| Compound | System | Method | Remark | Result |
|---|---|---|---|---|
| a free-standing (001) film of 6 cation layers cut from polar orthorhombic (Pca21) Hf0.5Zr0.5O2 | polar axis c, Hf and Zr in alternate planes, with 1 × (O²⁻ added on the positive face and O²⁻ taken off on the negative face) per 26 Å² cell, faces named by its polarization as cut | r²SCAN+rVV10 | not checked against measurements; the film left that phase as it relaxed, and what it became depends on the search | average bond length of 2-fold coordinated O at the positive polar surface 2.03 angstrom; mean QTAIM charge of O with 2 nearest-neighbour cations at the polarisation's positive face -1.28 e; average bond length of 3-fold coordinated O at the positive polar surface 2.05 angstrom; mean QTAIM charge of O with 3 nearest-neighbour cations at the polarisation's positive face -1.27 e; average bond length of 4-fold coordinated O at the positive polar surface 2.24 angstrom; mean QTAIM charge of O with 4 nearest-neighbour cations at the polarisation's positive face -1.37 e |
| unsupported 3-cation-layer (111) slab cleaved from ferroelectric o-ZrO2 (Pca21) | polar axis along c, clean surfaces | r²SCAN+rVV10 | not checked against measurements | ⟨dM–O⟩ for μ_2-O at the negative polar surface 2.00 angstrom; average partial charge (Bader) of O with cation coordination number 2 at the negative polar surface -1.25 e; ⟨dM–O⟩ for μ_3-O at the negative polar surface 2.16 angstrom; average partial charge (Bader) of O with cation coordination number 3 at the negative polar surface -1.34 e; ⟨dM–O⟩ for μ_4-O at the negative polar surface 2.21 angstrom; average partial charge (Bader) of O with cation coordination number 4 at the negative polar surface -1.34 e |
| freestanding (11-20)-oriented α-Ga2O3 (corundum structure, R-3c) film 7 cation layers thick | bare slab, Miller indices for a 5.0 × 5.0 × 13.4 Å cell | r²SCAN+rVV10 | not checked against measurements | average metal–oxygen bond distance for surface O bonded to 2 cations 1.81 angstrom; mean Bader charge qB of μ_2-O at the surface -1.23 e; average metal–oxygen bond distance for surface O bonded to 3 cations 1.97 angstrom; mean Bader charge qB of μ_3-O at the surface -1.26 e; average metal–oxygen bond distance for surface O bonded to 4 cations 2.05 angstrom; mean Bader charge qB of μ_4-O at the surface -1.30 e |
| unsupported 8-cation-layer (011) slab cleaved from ferroelectric o-HfO2 (Pca21) | 1 O²⁻ relocated to the positive face from the negative face for every 74 Å², 1 by 2 surface cell, polar direction parallel to c | r²SCAN+rVV10 | not checked against measurements | ⟨dM–O⟩ for μ_2-O at the negative polar surface 2.01 angstrom; average partial charge (Bader) of O with cation coordination number 2 at the negative polar surface -1.27 e; ⟨dM–O⟩ for μ_3-O at the negative polar surface 2.11 angstrom; average partial charge (Bader) of O with cation coordination number 3 at the negative polar surface -1.31 e |
| free-standing rutile (P42/mnm) SnO2(100) slab with 6 cation layers | zero adsorbate coverage | r²SCAN+rVV10 | not checked against measurements | average metal–oxygen bond distance for surface O bonded to 2 cations 2.00 angstrom; mean Bader charge qB of μ_2-O at the surface -1.16 e; average metal–oxygen bond distance for surface O bonded to 3 cations 2.10 angstrom; mean Bader charge qB of μ_3-O at the surface -1.27 e |
| isolated TiO2(100) slab of 8 cation layers cleaved from bulk anatase (I41/amd) | cell: 2×1, cell area: 72 Å², H2O uptake: 7 per face per cell | r²SCAN+rVV10 | not checked against measurements | average metal–oxygen bond distance for surface O bonded to 2 cations 1.86 angstrom; mean Bader charge qB of μ_2-O at the surface -1.11 e; average metal–oxygen bond distance for surface O bonded to 3 cations 1.96 angstrom; mean Bader charge qB of μ_3-O at the surface -1.19 e; average bond length of surface OH bonded to 1 metal atom 1.94 angstrom; mean Bader charge of surface μ_1-OH -0.63 e |
| free-standing θ-Al2O3(001) slab (C2/m) with 3 cation layers | bare slab, Miller indices for a 11.8 × 2.9 × 5.6 Å cell | r²SCAN+rVV10 | not checked against measurements | mean cation–O bond length for 2-coordinate O on the lower-vacuum-level side 1.76 angstrom; Bader charge averaged over O sites bound to 2 cations on the face of lower vacuum level -1.64 e; mean cation–O bond length for 3-coordinate O on the lower-vacuum-level side 1.89 angstrom; Bader charge averaged over O sites bound to 3 cations on the face of lower vacuum level -1.65 e |